When a bilayer of α-In2Se3 (fourfold side up) on α-In2Se3 (fourfold side down) midway between AbBcA BaCcB and AbBcA CbAaC stacking (under -1% biaxial strain, stacking listed bottom to top, anions in uppercase) is calculated with HSE06-D3(BJ) on r2SCAN+rVV10 geometries (remark: not checked against measurements; a layer's own planes slip at some shifts, so it may keep its form only by symmetry; sensitive to the layer spacing, which this method didn't relax), the relative energy ΔE (reference: AbBcA BaCcB stacking) is 31.94 meV per unit cell.